Computed values

crystal  symmetry  system  functional  result
Li2PbGeS3Se  Cm  (010) surface, 18.4 Å film  EV93  calculated minimum direct band gap 2.519 eV
(1 0 0) In$_{5}$GaP$_{6}$ surface  #5  18.5-Å-thick slab  DFT (LDA)  conduction band minimum below the vacuum level 4.27 eV
(0 1 0) Hf$_{2}$WIrO$_{8}$ surface  #35  10.2-Å-thick slab  DFT-r2SCAN  surface energy per unit area 0.81 J/m²
(1 0 1) Nb$_{5}$IrRh$_{4}$ surface  #123  11.2-Å-thick slab  EV93  calculated E$_{g}$ 0.00 eV